Computed values

TM run on Si2C3 in Cm, N substituting for C (site 6 of 6), 1 in 30 finished: total magnetization of the cell = 1 μ_B, maximum site-projected spin moment = 0.327 μ_B
r²SCAN run on HgBiAs, film, in (112̄0) orientation,, approx. thickness 8 Å, Cd instead of the outermost Hg finished: calculated smallest direct gap = 0.687 eV
HSE run on (010) RbCo₃O₆ surface in C2/m, t_film = 8.4 Å finished: calculated band gap = 2.02 eV
mTASK run on Mo₃VS₄Te₄ in Imm2, neutral vacant S site (Va_S) (next to 2 Mo and 1 V), 24 atoms per supercell finished: D(E) averaged from about 0.4 eV below to about 0.4 eV above EF = 0.168 states/eV per atom
r²SCAN run on Sr₂Pd₃ZnSi₄ in C222, Cu on the Pd site (CuPd) (4-fold site), on 1 of 9 sublattice sites finished: D(E) averaged from about 0.4 eV below to about 0.4 eV above EF = 0.374 states/eV per atom
GGA-PBEsol run on Lu₄SO₇ in Cm finished: shear sound speed (polycrystalline) = 2.400 km s⁻¹, Debye temperature from elastic wave velocities = 339.9 K
r²SCAN run on Ag₃SbF₁₂ in P1̄, neutral vacant Ag site (VAg) (2-fold site), 32 atoms per supercell, pure elements as reference finished: formation energy E_f = 3.48 eV
HSE run on AgTl2VCl6, (10-10) film, about 12 Å thick (on the ordered crystal's own axes), with F for the outermost Cl finished: E_vac − E_VBM = 6.57 eV
r²SCAN run on MoCo₃Si₅ in P3m1 finished: calculated band gap = 0.00 eV
SOGGA11 run on Lu₃Sb₃TeO₁₂ in P1 (remark: doubtful: it includes the strain energy of another functional's geometry) finished: energy of mixing ΔE_mix (reference states: Sb₆TeO₁₂ and Lu₆TeO₁₂, both in space group R3̄) = 63.76 meV per atom
TM run on (112̄0) Y₂PdSe surface in R3̄m, t_film = 7.9 Å finished: D(E) averaged from about 0.2 eV below to about 0.2 eV above EF = 0.407 states/eV per atom
optB88-vdW run on Y₃Cu₃AlIn₂ in Amm2 (remark: doubtful: it includes the strain energy of another functional's geometry) finished: energy of mixing ΔE_mix (reference states: YCuIn and YCuAl, both in space group P6̄2m) = -0.471 meV per atom
HISS run on (110) Mn₂AlSi surface in P4/mmm, t_film = 6.1 Å finished: D(E) averaged from about 0.2 eV below to about 0.2 eV above EF = 0.242 states/eV per atom, spin polarization around the Fermi energy = -37.18 %, maximum site-projected spin moment = 3.900 μ_B
r²SCAN run on MnPdS2 in R-3m, (11-20) surface, 4.7 Å film finished: work function Φ = 4.97 eV
vdW-DF2 run on (100) RhNi₃ surface in I4/mmm, t_film = 7.1 Å finished: work function Φ = 5.36 eV
optB88-vdW run on Y₃Zr₃TaN₈ in R3̄m, Nb on the Zr site (NbZr), on 1 of 12 sublattice sites (remark: doubtful: it includes the strain energy of another functional's geometry) finished: substitution energy E_sub = 1.46 eV
r²SCAN run on (010) Ca₃Zn₂Si₄ surface in C2/m, t_film = 4.1 Å finished: mean distance to the closest neighbouring atom = 2.578 Å, film thickness measured between the outermost atomic centers = 3.554 Å, separation of the closest pair of atoms = 2.354 Å
GGA-PBEsol run on ZrVAg in P4/nmm finished: atomic volume = 17.2 Å^3/atom
r²SCAN run on ZrCoGa₂ in Cmcm finished: atomic volume = 15.2 Å^3/atom
GGA-PBEsol run on Lu2TlF7 in Cmmm, (100) surface, 13.7 Å film finished: specific surface energy = 0.40 J/m2
HSE run on Sc2PdAu in P4/mmm finished: D(E) averaged from about 0.4 eV below to about 0.4 eV above EF = 0.530 states/eV per atom
PET-OMat-S (machine-learned potential) run on HfZrCoNi in Amm2 finished: atomic volume = 16.2 Å^3/atom
r²SCAN run on MoTlO₄ in Cmmm finished: a = 6.868 Å, b = 6.923 Å, c = 3.249 Å, crystal density = 7.832 g/cm3, mean distance to the closest neighbouring atom = 1.990 Å, Mo–neighbour distance averaged over the 6 closest atoms = 1.984 Å
r²SCAN+SOC run on (110) InGaSb₂ surface in Pmc2₁, t_film = 7.7 Å (remark: doubtful: it includes the strain energy of another functional's geometry) finished: specific surface energy = 0.41 J/m2